{"compound": "MgCdSi2SbP3", "space_group": "P1", "method": "HISS+SOC", "remark": "doubtful: it includes the strain energy of another functional's geometry", "energy of mixing from MgCdSi2P4 and MgCdSi2Sb4 in the I-4 structure [meV/atom]": 37.31}